According to r²SCAN, La2Pt9Al16 in Immm has a colour parameter L* of 76, a redness (a*) of 2, a b* coordinate in CIELAB colour space of 6 and a chroma C* of 6.
At the HSE level, rhombohedral CaGa<sub>3</sub>(BO<sub>3</sub>)<sub>4</sub> in R32 shows a maximum absolute local magnetic moment on O (atomic-sphere integration) of 0.10 μ_B.